Calculated properties

Within B2GP-PLYP-D3(BJ)//ωB97X-D3(BJ), dissociative electron capture by Hf(NCO) to form Hf + NCO⁻ in the gas phase (remark: not checked against measurements; an atom's spin-orbit lowering may be too small) is found to have a thermochemical threshold energy at 0 K of 1.82 eV.